Calculations on the elementary step Ti(CH3)* → Ti(CH2)* + H* over the silicon-terminated (021) facet of C49-phase TiSi2 (axis convention a < c < b) with r2SCAN+rVV10//rev-vdW-DF2 (remark: the same calculation in rev-vdW-DF2 missed its lab check; the barrier may be too low, as DFT didn't follow the whole path) yield a forward activation barrier from the adsorbed reactant of 0.94 eV.
Calculations on Al-doped Ge (Fd-3m, 8.1×10²⁰ cm⁻³, 1.85 at.% substitutional Al) (periodic array of neutral dopants, at the undoped r2SCAN lattice, no spin-orbit coupling, conduction band edge taken at L) with r²SCAN (remark: not checked against measurements) yield a free-hole density normalized to the dopant density (p/N_dop) of 1.
Calculations on the elementary step C2H2* → CHC* + H* at the Co/Si-terminated (100) surface of CoSi with harmonic transition-state theory on rev-vdW-DF2 (remark: this method missed its lab check on barriers) yield a log10 of the forward rate constant in s⁻¹ at 200 °C of 6.2, a log10 of the forward rate constant in s⁻¹ at 300 °C of 7.5, a log10 of the forward rate constant in s⁻¹ at 400 °C of 8.4, a log10 of the reverse rate constant in s⁻¹ at 300 °C, per site at unit coverages of 10.9 and a log10 of the reactive sticking coefficient at 300 °C of 0.0.
With one-shot HSE06 on r2SCAN+rVV10 orbitals and geometries, we obtain for a freestanding (11-20)-oriented α-Al2O3 (corundum structure, R-3c) film 3 cation layers thick (indexed on a 4.8 × 4.8 × 13.0 Å cell, bare) (remark: not checked against measurements; it may have no barrier to the lower form; only metastable) an E_surf (mean of both faces) of 2.09 J/m^2 and an energy relative to the bulk α (corundum, R-3c) phase of 774.0 meV per cation.
With r²SCAN, we obtain for polar orthorhombic (Pca21) HfO2 with Al on 12.5% of the cation sites, Ge on 6.25% of the cation sites and compensating vacancies on 3.12% of the O sites (stress-free, one quasi-random Hf26Al4Ge2O62 cell) (remark: not checked against measurements; the polar phase is strongly distorted) a tr(ε∞)/3 of 4.45.
Calculations on an O atom (bonded to 4 In at 2.17 to 2.59 Å) in non-crystalline In–Ga–Zn oxide with [In]:[Ga]:[Zn] = 10:1:1 (defect-free, quenched sample 2) with HSE06 on r2SCAN geometries (remark: such values missed their lab check; a learned potential made the glass) yield a ¹⁷O quadrupole coupling constant (C_Q) of 2.86 MHz.
With r2SCAN ΔSCF on r2SCAN+rVV10 geometries, we obtain for an N atom (bonded to 2 C, and to Ir of the surface) of intact adsorbed pyridine on pristine Ir(111) (coverage 0.98 per nm²) (remark: not checked against measurements) a core-level N 1s binding-energy shift (relative to N bonded to 2 C in gaseous pyridine, after adding the adsorbate-free surface's work function) of -1.31 eV, an initial-state part of the N 1s shift (relative to N bonded to 2 C in gaseous pyridine, after adding the adsorbate-free surface's work function) of 2.16 eV and a final-state (screening) part of the N 1s shift (relative to N bonded to 2 C in gaseous pyridine, after adding the adsorbate-free surface's work function) of -3.47 eV.
With ωB97M-V//ωB97X-D3(BJ), we obtain for the gas-phase dissociative electron attachment e⁻ + SnH2(PMe3) → SnH(PMe3) + H⁻ (remark: not checked against measurements) a thermodynamic threshold energy at 0 K of 1.95 eV.